Calculated properties

At the HSE06 hybrid DFT level, beta-magnesium silver antimonide (remark: without LO-TO splitting) shows a highest optical phonon frequency at Γ of 211 1/cm.